Simulation summary

With RPBE on r2SCAN geometries, we obtain for one impact of a neutral 12 eV H atom on clean Si(100) (p(2×2), buckled dimers) (perpendicular impact, aimed 1.79 Å laterally from a surface Si at the very top and 0.84 Å from a deeper Si 1.4 Å beneath the top, 0 K slab, at the instant of greatest force on the projectile) (remark: not checked against measurements; one trajectory, not a mean) a potential energy (relative to the slab at rest and the projectile far away) of 2.56 eV.